formula	space group	theory	remark	result
Mg₃V₂O₈ (magnesium orthovanadate)	Cmce	r2SCAN0	without LO-TO splitting	highest-frequency Γ mode without LO–TO splitting 971 cm⁻¹
Sr₂B₂O₅ (strontium pyroborate)	P2₁/c	r2SCANh	-	static dielectric constant κ 7.2
Sr(OH)₂ (strontium hydroxide)	Pnma	HSE06+D3	-	net magnetic moment μ 0.00 μB per atom
Ruddlesden–Popper Sr₃Ti₂O₇	I4/mmm	G₀W₀@r2SCAN	-	G₀W₀ conduction-band complexity factor 3.3; minimum eigenvalue of the G0W0 electron effective mass tensor 0.45 m0; assured electron Fermi-surface complexity factor Nv*K* at the G₀W₀ level 3.3; assured electron density-of-states effective mass (G0W0) 1.47 m0
Hf₂PSe₂	R3̄m	r2SCAN+rVV10	-	formation energy from the elements -1.50 eV atom⁻¹
Mg₃TeSe₂	Cmc2₁	r2SCAN	-	formation energy from the elements -1.33 eV atom⁻¹
Na₄Cu₃GaO₈	C2/m	r2SCAN+U	-	cell volume per atom 10.9 Å³/atom
RbAs	P2₁2₁2₁	r2SCAN+rVV10	-	net magnetic moment μ 0.00 μB per atom